{"compound": "Mg5Zn2O7", "space_group": "C2/m", "system": "neutral O vacancy (next to 5 Mg and 1 Zn), 56-atom cell", "method": "PBEsol", "computed maximum gap around the Fermi energy [eV]": 2.091, "computed E_LUMO − E_HOMO [eV]": 2.091}
{"compound": "H4 Li2 Pd1", "space_group": "I4/mmm", "system": "neutral Pd_Li center, 28-atom supercell", "method": "rev-vdW-DF2", "computed maximum gap around the Fermi energy [eV]": 0.876, "computed E_LUMO − E_HOMO [eV]": 0.000}
{"compound": "Ga3AlN4", "space_group": "P-43m", "method": "HSE06", "computed maximum gap around the Fermi energy [eV]": 3.640, "computed E_LUMO − E_HOMO [eV]": 3.640, "measured": "Al0.25Ga0.75N (alloy): optical gap = 4.2 eV (film, nanostructure, 10 K, approximate absorption edge, waveguide layer in GaN quantum dot heterostructure, photoluminescence excitation)"}
{"compound": "In3GaO6", "space_group": "R3", "system": "Al substituting for Ga, 1 in 4", "method": "PBE", "computed maximum gap around the Fermi energy [eV]": 1.238, "computed E_LUMO − E_HOMO [eV]": 1.238}